Formula; Symmetry; Theory; Result
HIrLaSi; #129; DFT (r2SCAN); "interband ε2 (0.5 eV) 23; interband ε2 (0.75 eV) 5.1; interband ε2 (1 eV) 6.2; interband ε2 (1.25 eV) 8.7; interband ε2 (1.5 eV) 12; interband ε2 (2 eV) 13"
RhPtZnIn; Pmmm; DFT (r2SCAN); "interband ε2 (3 eV) 11; interband ε2 (5 eV) 7.0"
BaAu2In; P63/mmc; DFT (r2SCAN); "interband ε2 (0.5 eV) 50; interband ε2 (0.75 eV) 32; interband ε2 (1 eV) 17; interband ε2 (1.25 eV) 10; interband ε2 (1.5 eV) 9.3; interband ε2 (2 eV) 8.6"
Se₂SnTa; #5; DFT (r2SCAN); "interband ε2 (3 eV) 8.4; interband ε2 (5 eV) 9.0"
As₃Ba₂Pd₄Zn; #115; DFT (r2SCAN); "interband ε2 (0.5 eV) 59; interband ε2 (0.75 eV) 27; interband ε2 (1 eV) 19; interband ε2 (1.25 eV) 18; interband ε2 (1.5 eV) 18; interband ε2 (2 eV) 9.1"
B₈CrV₁₁; #10; DFT (r2SCAN); "interband ε2 (0.5 eV) 62; interband ε2 (0.75 eV) 57; interband ε2 (1 eV) 47; interband ε2 (1.25 eV) 34; interband ε2 (1.5 eV) 28; interband ε2 (2 eV) 24"
Ba3Au2In4; C2/m; DFT (r2SCAN); "interband ε2 (0.5 eV) 42; interband ε2 (0.75 eV) 24; interband ε2 (1 eV) 24; interband ε2 (1.25 eV) 26; interband ε2 (1.5 eV) 24; interband ε2 (2 eV) 21"
Pd5AlP; P4/mmm; DFT (r2SCAN); "interband ε2 (3 eV) 11; interband ε2 (5 eV) 4.8"